| Crystal | Case | Method | Distance from the S solute to the nearest W atom [angstrom] | Bader charge of the S solute [e] | Atomic volume of the S solute (Voronoi) [Å³] |
|---|---|---|---|---|---|
| S at the Σ3 (112)[1-10] symmetric tilt grain boundary in bcc W | most stable site, one solute atom per 0.74 nm² | DFT (r2SCAN) | 2.45 | -1.06 | 15.7 |